Crystal; Symmetry; Functional; Cell volume per atom [Å^3/atom]
CaZn2; Fd-3m, no. 227; MS-PBEl; 20.0
HfVGa; P4/nmm, no. 129; r²SCAN+D3(BJ); 16.5